compound; symmetry; method; result; measured
lanthanum manganite (LaMnO₃); Fdd2; GGA-PBE; "density 5.62 g/cm³; energy above competing phases 168 meV/atom; cohesive energy 5.95 eV/atom"; "LaMnO3 (orthorhombic perovskite, Pnma): density 6.57 g/cm³ (0.02% Mn4+, from lattice constants); LaMnO3 (perovskite, Pnma): cohesive energy 6.084 eV per atom"
CaRe₂B₆; Immm; GGA-PBE; "density 8.69 g/cm³; energy above competing phases 73 meV/atom; cohesive energy 6.45 eV/atom; states at Fermi level 0.22 per eV per atom"; -
lead dioxide (PbO₂); I4₁/amd; r²SCAN; "density 8.27 g/cm³; energy above competing phases 76 meV/atom; cohesive energy 3.72 eV/atom"; PbO2 (P42/mnm): density 9640 kg/m³ (298 K), cohesive energy 970.7 kJ/mol (298.15 K, atomisation enthalpy at 298 K)
Fe₃Sc₃Ga₂Se₁₂; P6₃; r²SCAN; "density 4.62 g/cm³; cohesive energy 4.08 eV/atom; states at Fermi level 0.326 per eV per atom"; -